{"formula": "a shorted capacitor of wurtzite Al0.67Sc0.33N (0001) between Pt(111) electrodes", "case": "8 cation planes thick, ordered alloy with zigzag chains of the rarer cation, fcc Pt strained to fit the film, abrupt single-domain model, with Mo in place of the metal of the electrode's first plane at its top interface, polarized toward the top interface", "xc": "r2SCAN+rVV10", "remark": "not checked against measurements", "avg. out-of-plane polar cation–anion offset (bulk) [Å]": 0.50}